LDA run on SnHgCu2Te4 (space group I-42m), substitutional boron impurity at the copper site, 1 in every 8 substituted finished: calculated occupied-unoccupied gap = 0.000 eV
HSE06 run on Sc2Te3 (space group P-1), substitutional arsenic impurity at the tellurium site (site 1 of 6), 1 in every 24 substituted finished: calculated occupied-unoccupied gap = 0.000 eV
SCAN run on rutile PbO2, substitutional vanadium impurity at the lead site, 1 in every 8 substituted finished: calculated occupied-unoccupied gap = 0.000 eV
HSE06 run on In7Te10 (space group R32), substitutional titanium impurity at the indium site (site 1 of 3), 1 in every 14 substituted finished: calculated occupied-unoccupied gap = 1.356 eV, cell spin magnetic moment = 1 Bohr magnetons, maximum site-projected spin moment = 0.952 Bohr magnetons
HSE06 run on Ge7SSe5Te (space group Cm), neutral germanium self-interstitial, supercell of 42 atoms finished: calculated occupied-unoccupied gap = 0.000 eV
r2SCAN run on PdYAs (space group P31m), substitutional germanium impurity at the arsenic site (next to 3 Pd and 6 Y), 1 in every 9 substituted finished: calculated occupied-unoccupied gap = 0.000 eV
HSE06 run on Ga19Pb2N9P12 (space group P1), far pair finished: calculated occupied-unoccupied gap = 0.000 eV
r2SCAN run on Ga6In2As3Sb5 (space group Fmm2), neutral antimony self-interstitial, supercell of 32 atoms finished: calculated occupied-unoccupied gap = 0.000 eV
GW (G₀W₀@r²SCAN) run on beta-cristobalite SiO2 (space group I-42d), Ir substituting for Si, 1 in 16 finished: calculated occupied-unoccupied gap = 4.431 eV
PBEsol run on NbSmNaKO5 (space group P4/nmm), neutral potassium vacancy, supercell of 36 atoms finished: calculated occupied-unoccupied gap = 0.000 eV
HSE06 run on In6NP3As2 (space group Pm), substitutional lead impurity at the indium site (site 2 of 6), 1 in every 12 substituted finished: calculated occupied-unoccupied gap = 0.000 eV
HSE06 run on V2Nb3Ta2N7 (space group P3m1), substitutional chlorine impurity at the nitrogen site (site 4 of 7), 4.76% Cl doping finished: calculated occupied-unoccupied gap = 0.000 eV, cell spin magnetic moment = 0.000 Bohr magnetons